Simulation summary

* amorphous HfO2 with 6.7 OH per nm², reaction Hf(NEtMe)4 → HfC12H32N4(H)* (in which the surface's O-H bond parts, with what it took from the surface in brackets; Hf(NEtMe)4 = tetrakis(ethylmethylamido)hafnium) at a full inhibitor layer of ethanol (bound by EtOH + OH* → C2H5O* + H2O; 5.9 per nm²), less one molecule per cell,, 1.19 nm² cell, gas at 10 Pa: transition-state theory on rev-vdW-DF2//r²SCAN+rVV10 (remark: not checked against measurements; a product has no bond to the surface, and might desorb; an unconfirmed saddle; one patch of a glass that a learned potential made; with estimated vibrations) log10 of the backward rate constant (s⁻¹) at 250 °C 12.9
* TiN(111) with a full monolayer of O at the next-layer N lattice sites and 1/3 ML H bonded to O, reaction O-H* + Ru(cymene)(chd) → O-Ru(cymene)(chd·H)* (Ru(cymene)(chd) = (1,3-cyclohexadiene)(p-cymene)ruthenium), 0.93 nm² surface unit cell: r²SCAN+rVV10 (remark: not checked against measurements) reaction energy from the separated reactants to the adsorbed products -0.82 eV
* clean (111) surface of copper, reaction HfCl4 → HfCl3* + Cl* at a full inhibitor layer of butanoic acid (bound by nPrCOOH → C4H7O2* + ½ H2; 6.1 per nm²), less one molecule per cell,, lateral cell area 1.48 nm², under 10 Pa of gas: transition-state theory on rev-vdW-DF2//r²SCAN+rVV10 (remark: not checked against measurements; from a constrained structure, not a true saddle; the inhibitors move aside, over an unknown barrier; the top may be a constrained point on the way into the layer; with estimated vibrations) Ea(from adsorbed state, 250 °C) in the Arrhenius rate law 0.95 eV, log k (base 10, k in s⁻¹) for the surface reaction from the adsorbed state at 250 °C 2.9, log10 of the backward rate constant (s⁻¹) at 250 °C -6.7, log10 of the reactive uptake coefficient at 250 °C -11.9
* dried amorphous SiO2 with 1.4 × 10¹⁴ free OH/cm² and strained, exposed surface Si, reaction [C4H9S]* + Ru(tmm)(CO)3 → [C4H9S]Ru(tmm)(CO)2* + CO (Ru(tmm)(CO)3 = tricarbonyl(trimethylenemethane)ruthenium) at a full inhibitor layer of butanethiol (bound by BuSH → C4H9S* + H*; 0.7 per nm²), 1.45 nm² surface unit cell: HSE06-D3(BJ)//r²SCAN+rVV10 (remark: not checked against measurements; an unconfirmed saddle; one patch of a glass that a learned potential made; the slab has a lower form) transition-state energy relative to the separated reactants 1.11 eV
* clean (0001) surface of ruthenium, (tert-butylimido)tris(dimethylamido)tantalum adsorbed on a full inhibitor layer of (dimethylamino)trimethylsilane (bound by SiMe3(NMe2) → SiC5H14N* + ½ H2; 1.9 per nm²), lateral cell area 1.57 nm², under 10 Pa of gas: transition-state theory on optB88-vdW//r²SCAN+rVV10 (remark: not checked against measurements; with estimated vibrations) log10 θ_mol,eq (fractional, non-reactive) at 250 °C -7.5
* clean (110) surface of tungsten, reaction HfCp(NMe2)3 → Hf(C5H5)(NMe2)2* + NMe2* (HfCp(NMe2)3 = (cyclopentadienyl)tris(dimethylamido)hafnium) at a full inhibitor layer of aniline (bound by aniline → C6H6N* + ½ H2; 2.7 per nm²), lateral cell area 1.48 nm², under 10 Pa of gas: transition-state theory on rev-vdW-DF2//r²SCAN+rVV10 (remark: not checked against measurements; a structure isn't fully relaxed; from a constrained structure, not a true saddle; with estimated vibrations) log k (base 10, k in s⁻¹) for the surface reaction from the adsorbed state at 250 °C -28.1
* clean (0001) surface of cobalt, reaction Ru(acac)3 → C15H20O6Ru* + H* (by C-H scission; Ru(acac)3 = tris(acetylacetonato)ruthenium), 1.47 nm² surface unit cell: r²SCAN+rVV10 Bader charge of the reacting C atom at the transition state -0.45 e, Bader charge of the reacting H atom at the transition state -0.11 e
* amorphous MoO3 with an OH density of 4.1 nm⁻², as a model of native Mo oxide, tricarbonyl(trimethylenemethane)ruthenium adsorbed on a full inhibitor layer of ethanol (bound by EtOH + OH* → C2H5O* + H2O; 3.4 per nm²), 1.46 nm² surface unit cell: r²SCAN+rVV10 (remark: one patch of a glass that a learned potential made) d(H_ads–O_surf), shortest 2.31 Å, vertical position of the precursor's Ru atom relative to the topmost non-hydrogen atom of the unperturbed layer, positive above -0.5 Å, q_Bader of the adsorbed molecule 0.02 e
* β-Si3N4(0001) with 6.0 OH and 6.0 NH per nm², carrying the product of Mo(cht)(CO)3 → Mo(cht)(CO)2* + CO, reaction Mo(cht)(CO)2* + H2 → Mo(cht)(CO)2(H2) (which leaves the surface), 1.50 nm² cell: rev-vdW-DF2//r²SCAN+rVV10 (remark: not checked against measurements; the precursor's own reaction is doubtful; the slab has a lower form) activation barrier relative to the adsorbed state 0.65 eV, transition-state energy relative to the separated reactants 0.58 eV, reaction energy from the separated reactants to the adsorbed products 0.09 eV, reaction energy including product desorption, relative to the separated reactants 0.64 eV, product desorption energy 0.55 eV